DFT results

HSEsol run on AgGaO2 (space group Pna21), sheared by +5.4% between the [001] and [010] axes finished: photon energy at which the absorption coefficient reaches 10 μm⁻¹ = 3.518 eV, reflectance at 589 nm = 14.00 %, refractive index at a wavelength of 589 nm = 2.136, extinction coefficient at 589 nm = 0.316, refractive index at a wavelength of 193 nm = 1.995, extinction coefficient at 193 nm = 0.555
evGW0@r2SCAN run on AuCl3 (space group P21/c), +1.5% biaxial strain in the (001) plane finished: photon energy at which the absorption coefficient reaches 10 μm⁻¹ = 3.927 eV, reflectance at 589 nm = 12.50 %, refractive index at a wavelength of 589 nm = 2.094, extinction coefficient at 589 nm = 0.000, refractive index at a wavelength of 193 nm = 2.326, extinction coefficient at 193 nm = 1.500
HSEsol run on AsF3 (space group Ama2) finished: photon energy at which the absorption coefficient reaches 10 μm⁻¹ = 7.097 eV, extinction coefficient at 589 nm = 0.000
HSE06 run on chalcopyrite-type CuPN2, -2.4% uniaxial deformation along [001], cell otherwise fixed finished: photon energy at which the absorption coefficient reaches 10 μm⁻¹ = 4.889 eV, reflectance at 589 nm = 14.68 %, refractive index at a wavelength of 589 nm = 2.242, extinction coefficient at 589 nm = 0.000, refractive index at a wavelength of 193 nm = 2.554, extinction coefficient at 193 nm = 0.726
HSE06 run on CsIF6 (space group R-3m) (remark: doubtful: two programs disagree under PBEsol) finished: photon energy at which the absorption coefficient reaches 10 μm⁻¹ = 5.294 eV, refractive index at a wavelength of 193 nm = 0.670, extinction coefficient at 193 nm = 0.007
MGGAC run on MgZnSSe (space group P63mc) finished: photon energy at which the absorption coefficient reaches 10 μm⁻¹ = 4.368 eV, reflectance at 589 nm = 14.15 %, refractive index at a wavelength of 589 nm = 2.206, extinction coefficient at 589 nm = 0.000, refractive index at a wavelength of 193 nm = 2.623, extinction coefficient at 193 nm = 1.142
AK13 run on Cd2Zn2SeTe3 (space group P-4m2) finished: photon energy at which the absorption coefficient reaches 10 μm⁻¹ = 2.820 eV, reflectance at 589 nm = 23.78 %, refractive index at a wavelength of 589 nm = 2.897, extinction coefficient at 589 nm = 0.124, refractive index at a wavelength of 193 nm = 2.059, extinction coefficient at 193 nm = 1.872
M08-HX run on In4Al2Sb3As3 (space group P-4m2), -1.2% (001) biaxial strain finished: photon energy at which the absorption coefficient reaches 10 μm⁻¹ = 3.655 eV, reflectance at 589 nm = 22.61 %, refractive index at a wavelength of 589 nm = 2.813, refractive index at a wavelength of 193 nm = 4.008, extinction coefficient at 193 nm = 2.567
PBEsol0 run on LaHfSbO6 (space group P312), +0.5% biaxial strain in the (11-20) plane finished: photon energy at which the absorption coefficient reaches 10 μm⁻¹ = 6.613 eV, reflectance at 589 nm = 8.992 %, refractive index at a wavelength of 589 nm = 1.857, extinction coefficient at 589 nm = 0.000, refractive index at a wavelength of 193 nm = 2.336, extinction coefficient at 193 nm = 0.059
HSE12 run on Ca2OsBiO6 (space group R-3), under biaxial strain of -3% in the (0001) plane, other dimensions fixed (remark: doubtful: the result may have an error that comes from the set-up or the analysis) finished: photon energy at which the absorption coefficient reaches 10 μm⁻¹ = 2.992 eV, reflectance at 589 nm = 18.09 %, refractive index at a wavelength of 589 nm = 2.480, extinction coefficient at 589 nm = 0.000, refractive index at a wavelength of 193 nm = 1.971, extinction coefficient at 193 nm = 0.939
PBEsol run on In2CS (space group I-42d) finished: photon energy at which the absorption coefficient reaches 10 μm⁻¹ = 2.265 eV, reflectance at 589 nm = 29.42 %, refractive index at a wavelength of 589 nm = 3.319, extinction coefficient at 589 nm = 0.395, refractive index at a wavelength of 193 nm = 1.732, extinction coefficient at 193 nm = 1.917
HSE06+D3(BJ) run on BTe (space group P-3m1) finished: photon energy at which the absorption coefficient reaches 10 μm⁻¹ = 3.586 eV, reflectance at 589 nm = 25.91 %, refractive index at a wavelength of 589 nm = 3.074, extinction coefficient at 589 nm = 0.000, refractive index at a wavelength of 193 nm = 2.015, extinction coefficient at 193 nm = 2.828